- Sr2Pt6GaGe (C2/m): r2SCAN CIE L* 76, CIELAB a* 2, CIELAB b* -2, C* (CIELAB color) 3
- In2 Mg1 Sn5 (Imm2): r2SCAN CIE L* 94, CIELAB a* 0.00, CIELAB b* 0.00, C* (CIELAB color) 0.00
- Si3 Sn1 Sr2 Zn4 (P4̄m2): r2SCAN CIE L* 76, CIELAB a* 0.00, CIELAB b* -5, C* (CIELAB color) 5
- Au3 In2 Sn1 (P2₁/m): r2SCAN CIE L* 93, CIELAB a* 0.00, CIELAB b* 0.00, C* (CIELAB color) 1
- Gd2 N3 Y1 (P3̄m1): r2SCAN CIE L* 59, CIELAB a* 1, CIELAB b* 2, C* (CIELAB color) 2
- F6 Hg3 Nb1 (P3̄1m): r²SCAN+rVV10 CIE L* 84, CIELAB a* 0.00, CIELAB b* 2, C* (CIELAB color) 2
- Rh2 Sb1 Sc1 (Fm3̄m): r2SCAN CIE L* 70, CIELAB a* 4, CIELAB b* -10, C* (CIELAB color) 11
- La2Pt3AuSb4 (P-4m2): r2SCAN CIE L* 78, CIELAB a* -3, CIELAB b* 2, C* (CIELAB color) 3